Simulation summary

compound & system & theory & remark & log10 of the equilibrium fractional coverage by the intact molecule, ignoring reactions (250 °C) \\
\hline
methyl-terminated amorphous SiO$_2$ with residual OH (2.8 Si-CH$_3$ and 1.4 OH per nm²), a model of SiOCH & H2O adsorbed on a full inhibitor layer of bis(dimethylamino)dimethylsilane (bound by SiMe2(NMe2)2 + H* → SiC4H12N* + C2H7N; 0.7 per nm²), 1.45 nm² supercell, gas pressure 10 Pa & transition-state theory on ωB97M-V//r2SCAN+rVV10 & r2SCAN+rVV10 missed its lab check on layers' densities and losses; one patch of a glass that a learned potential made; the slab may have a lower form & -7.9 \\